r2SCAN + T-matrix and Boltzmann transport run on ZnInGaO4 in R3m, substitutional B impurity at the Zn site, ordered model, charge +1, no free-carrier scattering, 1e20 defects/cm³ (remark: this method missed its lab check on dopants that give free carriers; the real, disordered material conducts heat much less well) finished: mean phonon-defect scattering rate from the mass change alone (1.5 THz) = 0.32 ns⁻¹